Computed values

PBEsol predicts that K₄BrCl₃ (Pm3̄m, No. 221) has an average high-frequency dielectric constant of 2.438, a n∞ (orientational average) of 1.562 and an optical anisotropy Δn (ne − no) of 0.000.
PBE predicts that SnZnCdGeO₆ (R3, No. 146) has an average high-frequency dielectric constant of 4.843 and a n∞ (orientational average) of 2.201.